DFT results

K2 Mg1 O10 Si4 in P-1 was studied in r2SCAN + spin-orbit coupling, where its r2SCAN Eg w/ SOC equals 5.04 eV.
Within r2SCAN + spin-orbit coupling, Ba2 Hf1 O1 S3 in Immm is found to have a r2SCAN Eg w/ SOC of 2.01 eV.
Within r2SCAN + spin-orbit coupling, B1 O1 S1 in P1 is found to have a r2SCAN Eg w/ SOC of 1.34 eV.
Within r2SCAN + spin-orbit coupling, magnesium niobium sulfide (MgNb2S4) in Pnnm is found to have a r2SCAN Eg w/ SOC of 0.62 eV.